ωB97M-V//r2SCAN+rVV10 run on LaCl3 (10-10) surface, reaction LaH* + Cl* + H2(g) → LaH2* + HCl(g) at a top La atom (originally bonded to 8 Cl), 1.96 nm² cell (remark: not checked against measurements) finished: ΔE_rxn for the ligand-uptake step = 2.28 eV
LAK on r2SCAN geometries run on amorphous In-Zn oxide (In:Zn = 1:5), O atom (bonded to 4 Zn; 3.04 Å from the defect) at an O vacancy (charge 0; the missing O was bonded to 2 In and 2 Zn; nearest metals Zn at 1.7 Å, In at 1.9 Å, In at 2.3 Å, Zn at 2.3 Å and Zn at 2.9 Å) (remark: such values missed their lab check; a learned potential made the glass; it may ionize in a larger cell) finished: ¹⁷O NMR quadrupolar coupling parameter C_Q = 4.91 MHz
r2SCAN on HSE06 geometries run on BN (F-43m), Si on B's site, charge 0, spin 1/2, about C3v symmetry, nucleus: N with 4 B at 1.57 Å, 2.99 Å from the atom with the most spin, mean of 3 alike (remark: this charge is never the stable one; the cell is far too small for this state) finished: ¹⁴N nuclear quadrupole coupling constant = 0.23 MHz, net spin within the atom's Voronoi cell = 0.005 electrons
r2SCAN ΔSCF on r2SCAN+rVV10 geometries run on bare Ir(111), Ir atom (bonded to 6 O) of intact adsorbed Ir(acac)3, coverage 0.63 per nm² (remark: its lab check passed, but had no case like this; less sure for a transition metal in a compound) finished: Ir 4f7/2 core-level binding energy (CLBE, Fermi-level reference, aligned to one measured peak) = 61.76 eV, Ir 4f7/2 chemical shift referenced to the substrate's own Ir 4f7/2 line = 0.95 eV, Ir 4f7/2 XPS shift due to initial-state effects, measured from the substrate's own peak = -0.15 eV, final-state (screening) contribution to the Ir 4f7/2 binding energy shift from the substrate line = 1.10 eV
PBE0-D3(BJ)//ωB97X-D3(BJ) run on gas-phase oxidative addition Mo(EtCp)2 + CH3OH → MoH(CH3O)(EtCp)2 (remark: the same calculation in ωB97M-V missed its lab check on activation energies) finished: enthalpy of the singlet transition state relative to the separated reactants at 298 K = 48.0 kJ/mol
r2SCAN+rVV10 run on bare (110)-oriented Mo, band of the W-C stretch of C bonded to three Mo, O and W (one mode per cell) at the reacting site after the step W(CO)6 → W(CO)5* + CO*, 1.1 nm² cell (remark: such values missed their lab check in r2SCAN+rVV10; the product may have lower forms) finished: harmonic normal-mode frequency = 391 cm-1
r2SCAN+rVV10 run on InMe3 adsorbed on bare 4H-SiC(11-20), coverage 0.93 per nm², intact (remark: partly dissociated, with a bond stretched by over 18%; at best metastable, as a reacted form is lower in r2SCAN+rVV10) finished: adsorbate charge state from Bader charge analysis (net charge, electron gain negative) = -0.37 e, E_vac(after adsorption) − E_vac(before adsorption) = -1.61 eV
G0W0@ωB97X-D3(BJ)//ωB97X-D3(BJ) run on gaseous CH3CF=CH2, name: 2-fluoropropene (remark: not checked against measurements) finished: binding energy of occupied level 10, counted from the highest, with levels of like energy grouped = 23.3 eV, binding energy of occupied level 11, counted from the highest, with levels of like energy grouped = 25.5 eV, binding energy of occupied level 12, counted from the highest, with levels of like energy grouped = 37.9 eV
DD-r2SCAN run on rhombohedral perovskite LAO, complex formed by N incorporated on the O sublattice and the Al vacancy (N_O–V_Al), in its lowest form at each charge (remark: rough, as the host's stress is far from linear; the supercell may bias an open shell's anisotropy; not checked against measurements) finished: lowest diagonal component of the elastic dipole tensor in its principal axes, for charge state +1 and a Fermi level at the valence band edge (positive if it swells the crystal) = 2.4 eV, intermediate principal value of the elastic dipole tensor (positive = expansive) for charge state +1, Fermi level at the VBM = 4.3 eV, highest elastic dipole principal value for the defect with charge +1, Fermi level at the top of the valence band (expansion positive) = 14.2 eV
r2SCAN+rVV10 run on free-standing ZrO2 slab (parent phase: polar orthorhombic Pca21, orientation: (111), cation layers: 6), polar axis c, with 1 × (OH⁻ added on the positive face and H⁺ added on the negative face), doped with 1 Si for Zr per 46 Å² cell, dopants in the middle layers (remark: not checked against measurements; sensitive to the arrangement of H; the k-mesh can miss a band edge) finished: IP of the P+ surface = 6.54 eV, ionization energy of the negative polar surface = 5.78 eV, electron affinity (positive polarization face) = 2.64 eV, electron affinity χ of the negatively poled surface = 1.87 eV, computed bandgap (counting any surface states) = 3.91 eV
r2SCAN+rVV10 run on an NbOI2-type monolayer of TaOFCl (Cl and F on alternate bridges, with the metals paired across Cl), relaxed from a polar start (remark: this method missed its lab check; it has no polar well) finished: metal off-centering along the M–O chain direction = 0.000 Å
HSE run on H_i close to the Si(111)–Si3N4 boundary, 3.1 Å into the amorphous Si3N4 from interface 2, bonded to 2 Si at charge +1, bonded to 1 Si at charge -1 (remark: one site in one model; a metastable level; the H stays a proton, with its electrons on the stack's own atoms; not converged with the cell's size; its depth differs with its charge; this method missed its lab check) finished: thermodynamic transition level ε(0/-1) relative to the Si valence band maximum = 0.96 eV, CTL (0/-1) depth below the Si CBM = 0.17 eV, thermodynamic charge-state transition energy (0/-1) measured from the valence band top of amorphous Si3N4 = 2.29 eV, Ec − E(0/-1), amorphous Si3N4 = 2.16 eV
r2SCAN+rVV10//rev-vdW-DF2 run on an adlayer of atomic O on Al/Cu-terminated η2-CuAl(001) (axes b < c < a), 1.23 nm² cell (remark: not checked against measurements; the surface itself rearranges) finished: adsorbate formation energy averaged over the layer, 8.1 nm⁻², with the chemical potential set by O2(g) = -4.07 eV
r2SCAN molecular dynamics run on cubic AlSb (aluminum antimonide) (F-43m), Al primary knock-on atom (PKA), bonded to 4 Sb, 144-atom cell at 0 K, kicked along [0.27 -0.77 1], 48° from pointing at a bonded neighbour, on a line that passes 1.1 Å from the Al atom 4.2 Å ahead, one trajectory after a recoil of 9.95 eV finished: primary knock-on atom (PKA) kinetic energy Ek at a simulation time of 35.76 fs = 5.54 eV, primary knock-on atom (PKA) kinetic energy Ek at a simulation time of 53.7 fs = 3.26 eV, primary knock-on atom (PKA) kinetic energy Ek at a simulation time of 81.05 fs = 1.82 eV, primary knock-on atom (PKA) kinetic energy Ek at a simulation time of 123.69 fs = 0.51 eV, primary knock-on atom (PKA) kinetic energy Ek at a simulation time of 181.85 fs = 0.24 eV, primary knock-on atom (PKA) kinetic energy Ek at a simulation time of 274.38 fs = 0.05 eV
GGA-PBEsol run on fully passivated Si(100)-2×1 with one NH2 on each dimer atom along one side of the row and one H on each along the other, band of the antisymmetric Hf-N stretch of N bonded to two C and Hf (mixed with the rock of CH3 bonded to C; rock of CH3 bonded to N; one mode per cell) at the reacting site after the step N-H* + Hf(NEtMe)4 → N-Hf(NEtMe)3* + HNEtMe, 1.2 nm² cell (remark: the product may have lower forms) finished: average length of the stretching bonds = 2.054 Å
HISS + transition-state theory with a kT/h prefactor run on silicon dangling bond backed by two Si and one Ge near the interface of HfO2/SiO2 on Si0.75Ge0.25(001) biaxially strained to Si, 0.4 Å into the Si0.75Ge0.25 from interface 1, the upper (001) face of Si0.75Ge0.25 against SiO2, total charge 0, reaction: Si• + HCl → Si-Cl + H (remark: one path at one site in one model; the released atom ends up bonded, not free; an end point may not be fully relaxed; not checked against measurements) finished: common logarithm of the forward rate coefficient in s⁻¹, with zero-point correction, at 125 °C = -3.9, common logarithm of the forward rate coefficient in s⁻¹, with zero-point correction, at 400 °C = 3.2